NbMo2Te5I (space group Pmmn) by r²SCAN => G 20 GPa, Young's modulus E 49 GPa
Ti4Ge7MoF32 (space group P1, #1) by r2SCAN+U+rVV10 (remark: the magnetic order is undecided) => net magnetization 0.1 μB/atom
RuGa7Si8O28 (space group P1, #1) by r²SCAN => volume 11 A^3/atom
RuHf29N40 (space group C2/m, #12) by r²SCAN (remark: the magnetic order is undecided) => net magnetization 0.0 μB/atom
K7Ba8Nb8S32H (space group P1, #1) by HSEsol => calculated E_gap 2.8 eV
Zr2Ba3S7 (space group Cmcm, #63) by r2SCAN+rVV10 => D_calc 4.28 g/cm^3, E_hull (compound itself excluded from the hull) 93 meV per atom, atomization energy per atom 5.47 eV/atom
Mg9HgAl4Se16 (space group C2) by r²SCAN => D_calc 3.82 g/cm^3, E_hull (compound itself excluded from the hull) 17 meV per atom, atomization energy per atom 3.59 eV/atom
V2SnI6(0001) surface (space group P-31m, #162) by r2SCAN+rVV10 => γ_surf 0.1 J m-2